DFT results

Q: What does DFT-PBEsol give for the (10-10) facet of MgYAg (space group P-62m) (13.1 Å thick film)?
A: The surface energy is 1.26 J/m².

When Al (fcc, Fm-3m) is measured, the mean surface energy is 1.14 J/m².
Q: What does DFT-PBEsol give for the (11-20) facet of hexagonal close-packed aluminum (4.3 Å thick film) (remark: doubtful: it includes the strain energy of another functional's geometry)?
A: The surface energy is 1.10 J/m².

Task: estimate the r2SCAN+D4 result for the (11-20) facet of ordered Hg0.5Zn0.5S0.5Se0.5 (space group P3m1) (4.0 Å thick film) (remark: doubtful: it includes the strain energy of another functional's geometry).
Answer: surface energy 0.28 J/m²

Q: What does DFT-PBE give for the (010) facet of BiSb3SeTe5 (space group Cm) (8.5 Å thick film)?
A: The surface energy is 0.23 J/m².

Q: What does PET-OMAD-S (machine-learned potential) give for the (11-20) facet of Sn3Se2Te (space group P-3m1) (4.4 Å thick film)?
A: The surface energy is 0.24 J/m².

Task: estimate the DFT-PBE result for the (100) facet of Ti2CSi (space group Pmn21) (4.5 Å thick film).
Answer: surface energy 2.29 J/m²

Q: What does DFT-PBEsol give for the (11-20) surface of Al2PAs (space group R3m) (9.9 Å film)?
A: The surface energy is 0.89 J/m².

Task: estimate the DFT-PBEsol result for the (001) surface of HfSn (space group P213) (8.4 Å film).
Answer: surface energy 1.33 J/m²

Task: estimate the DFT-PBEsol result for the (11-20) facet of HfMoN2 (space group P-6m2) (5.9 Å thick film).
Answer: surface energy 2.48 J/m²

Q: What does MACE-MPA-0 (machine-learned potential) give for the (111) surface of Cu2O (space group Pn-3m) (10.0 Å film)?
A: The surface energy is 0.78 J/m².

Task: estimate the DFT-PBE result for the (110) facet of MoCrAl (space group I4mm) (11.0 Å thick film) (remark: doubtful).
Answer: surface energy 2.15 J/m²

Q: What does DFT-PBE give for the (10-10) surface of Ti4Al2CN (space group P-3m1) (13.0 Å film) (remark: doubtful: it includes the strain energy of another functional's geometry)?
A: The surface energy is 2.61 J/m².

Task: estimate the DFT-PBEsol result for the (10-10) surface of NiAl (space group R-3m) (4.7 Å film).
Answer: surface energy 1.71 J/m²

Task: estimate the SevenNet-l3i5 (machine-learned potential) result for the (11-20) facet of HfNbC2 (space group P-6m2) (6.4 Å thick film).
Answer: surface energy 2.54 J/m²

Task: estimate the MACE-MPA-0 (machine-learned potential) result for the (010) surface of HfTiSi4 (space group Amm2) (7.2 Å film).
Answer: surface energy 2.04 J/m²

Task: estimate the DFT-PBE result for the (11-20) facet of CuPt-ordered In0.5Ga0.5As (space group R3m) (6.2 Å thick film).
Answer: surface energy 0.50 J/m²